Simulation summary

tetragonal potassium lithium cadmium selenide KLiCdSe2 [#119]; HSE06; calculated band gap 2.36 eV
cubic cesium tantalate [#221]; PBEsol; volume 13.7 Å³ per atom